Simulation summary

r²SCAN+rVV10 run on Ca₂Pt₂Si [C2/c] finished: bulk modulus B0 = 92 GPa
r²SCAN+rVV10 run on Th₃GeTe₂ [Fddd] finished: cell volume per atom = 30.3 Å3/atom
a fit to the RPA's screening (on r²SCAN's bands) run on Cd₃Zn₂TeSe₄ [Imm2] finished: range-separation parameter μ = 1.18 Å⁻¹
r²SCAN+rVV10 run on MnNbSe₅ [P2₁/m], (101)-oriented surface finished: work function = 4.96 eV